DFT results

At the r2SCAN ΔSCF level, Cu_{Si} in sinoite (disilicon dinitride oxide) (charge -3, atom: Si with 1 O at 1.55 Å and 3 N at 1.77 to 1.78 Å, 3.1 Å from the defect) (remark: such values missed their lab check; the frozen core may make Si's shifts 10 to 20% too large) shows a Si 2p core-level binding energy shift from the defect-free crystal of -2.82 eV, a Si 2p initial-state CLS vs. defect-free bulk of -2.74 eV and a final-state term of the Si 2p CLS (referenced to the defect-free bulk) of -0.08 eV.

At the HSE06 ΔSCF level, a Si atom (bonded to 4 Si at 2.34 to 2.58 Å; 2.1 Å from the defect's centre; 6.3 Å into the Si from the interface) at a Si vacancy (charge -1; spin moment 1 μB; 7.7 Å into the Si from the interface) in a stack of SiO2-covered Si(001) strained by 1.5% in biaxial compression (remark: atoms' shifts narrowly missed their lab check; one small model of the interface; the mean of any spin-split line; the frozen core made Si's shifts 12% too large in test molecules; not converged with the cell's size) shows a Si 2p binding energy shift with respect to the average in the interior of defect-free silicon of -0.67 eV.

At the PBEsol ΔSCF on r2SCAN geometries level, the Be_{Ga}–Si_{In} pair in CuAu-I ordered In0.5Ga0.5As (In and Ga in alternate (001) planes (the real alloy is mostly random), charge 0, atom: Si with 4 As at 2.40 to 2.42 Å, part of the defect) (remark: such values missed their lab check; one k-point can split like atoms by about 0.3 eV; the frozen core may make Si's shifts 10 to 20% too large) shows a Si 2p XPS chemical shift vs. Si on the Ga site (q = +1) of -0.31 eV.

According to PBEsol ΔSCF on HSE06 geometries, a Si atom (bonded to 4 O at 1.59 to 1.64 Å; bonded to the added O; 1.8 Å into the amorphous SiO2 from the interface) at interstitial O (charge 0; 0.4 Å into the amorphous SiO2 from the interface) in a stack of amorphous Al2O3 film on amorphous SiO2 (remark: atoms' shifts narrowly missed their lab check; one small model of the interface; includes a wider rearrangement of the stack; atoms move off their sites; a lower structure may be missing; the frozen core made Si's shifts 12% too large in test molecules) has a Si 2p chemical shift relative to the same atom in the absence of the defect of 0.30 eV, a Si 2p core-level shift in the initial-state approximation, with respect to the same atom in the absence of the defect of 0.32 eV and a screening part of the defect-induced Si 2p core-level shift (same atom, with vs. without the defect) of -0.02 eV.

At the PBEsol ΔSCF on HSE06 geometries level, a Si atom (bonded to 2 O at 1.64 Å, 1 C at 1.86 Å and 1 Si at 2.53 Å; 1.5 Å from the defect's centre; 1.0 Å into the amorphous SiO2 from the interface at the C face (000-1) of 4H-SiC) at an O vacancy (charge 0; 1.5 Å into the amorphous SiO2 from the interface at the C face (000-1) of 4H-SiC) in a stack of nitrided SiO2 on the polar faces of 4H-SiC (remark: atoms' shifts narrowly missed their lab check; one small model of the interface; the frozen core made Si's shifts 12% too large in test molecules) shows a Si 2p chemical shift relative to the same atom in the absence of the defect of -0.71 eV, a Si 2p core-level shift in the initial-state approximation, with respect to the same atom in the absence of the defect of -0.17 eV and a screening part of the defect-induced Si 2p core-level shift (same atom, with vs. without the defect) of -0.54 eV.

At the HSE06 ΔSCF level, a Si atom (bonded to 3 O at 1.58 to 1.62 Å and 1 Cl at 2.00 Å; bonded to the added Cl; 4.2 Å into the amorphous SiO2 from the interface) at a Si dangling bond (backed by three O) with added Cl (charge 0; 4.6 Å into the amorphous SiO2 from the interface) in a stack of SiO2 on Si0.75Ge0.25(110) biaxially strained to the Si lattice constant (remark: atoms' shifts narrowly missed their lab check; one small model of the interface; the frozen core made Si's shifts 12% too large in test molecules) shows a Si 2p chemical shift relative to the same atom in the absence of the defect of 0.55 eV.

According to r2SCAN ΔSCF on HSE06 geometries, a Si atom (bonded to 3 N at 1.76 to 1.83 Å and 1 Si at 2.58 Å; 1.3 Å from the defect's centre; 3.3 Å into the amorphous Si3N4 from the interface at the N face (000-1) of Al0.25Ga0.75N) at an N vacancy (charge +1; 4.0 Å into the amorphous Si3N4 from the interface at the N face (000-1) of Al0.25Ga0.75N) in a stack of Si3N4 on polar-face Al0.25Ga0.75N (remark: atoms' shifts narrowly missed their lab check; one small model of the interface; the frozen core made Si's shifts 12% too large in test molecules) has a Si 2p chemical shift relative to the same atom in the absence of the defect of 0.50 eV.

At the PBEsol ΔSCF on r2SCAN geometries level, the Si_{Hf}–Si_{Hf} pair in hafnium(IV) silicate [I41/amd, #141] (charge -2, atom: Si with 3 O at 1.70 to 1.77 Å and 1 Si at 2.36 Å, part of the defect) (remark: such values missed their lab check; the frozen core may make Si's shifts 10 to 20% too large) shows a Si 2p core-level binding energy shift from the defect-free crystal of -0.49 eV.

According to PBEsol ΔSCF on HSE06 geometries, a Si atom (bonded to 3 O at 1.63 to 1.73 Å; 1.4 Å from the defect's centre; 0.9 Å into the amorphous SiO2 from the SiO2/HfO2 interface nearest the channel's upper face) at an O vacancy (charge 0; 1.0 Å into the amorphous SiO2 from the SiO2/HfO2 interface nearest the channel's upper face) in a stack of HfO2/SiO2/Si(110) (remark: atoms' shifts narrowly missed their lab check; one small model of the interface; the frozen core made Si's shifts 12% too large in test molecules) has a Si 2p chemical shift relative to the same atom in the absence of the defect of -1.16 eV, a Si 2p core-level shift in the initial-state approximation, with respect to the same atom in the absence of the defect of -0.62 eV and a screening part of the defect-induced Si 2p core-level shift (same atom, with vs. without the defect) of -0.54 eV.

According to PBEsol ΔSCF on HSE06 geometries, a Si atom (bonded to 3 O at 1.59 to 1.73 Å and 1 N at 1.68 Å; 1.8 Å from the defect's centre; 1.4 Å into the amorphous Si4O5N2 from the interface) at an N vacancy (charge +1; 1.9 Å into the amorphous Si4O5N2 from the interface) in a stack of Si(001)–Si4O5N2 interface (remark: atoms' shifts narrowly missed their lab check; one small model of the interface; atoms move off their sites; the frozen core made Si's shifts 12% too large in test molecules) has a Si 2p chemical shift relative to the same atom in the absence of the defect of 1.36 eV, a Si 2p core-level shift in the initial-state approximation, with respect to the same atom in the absence of the defect of 1.31 eV and a screening part of the defect-induced Si 2p core-level shift (same atom, with vs. without the defect) of 0.05 eV.

According to PBEsol ΔSCF on HSE06+D3(BJ) geometries, a Si atom (bonded to 4 O at 1.55 to 1.66 Å; 1.6 Å from the defect's centre; 2.4 Å into the amorphous SiO2 from the interface) at an O dangling bond (backed by one Si) (charge -1; 1.5 Å into the amorphous SiO2 from the interface) in a stack of amorphous SiO2 on monolayer MoS2 (remark: atoms' shifts narrowly missed their lab check; one small model of the interface; the frozen core made Si's shifts 12% too large in test molecules) has a Si 2p chemical shift relative to the same atom in the absence of the defect of -2.13 eV, a Si 2p core-level shift in the initial-state approximation, with respect to the same atom in the absence of the defect of -2.03 eV and a screening part of the defect-induced Si 2p core-level shift (same atom, with vs. without the defect) of -0.10 eV.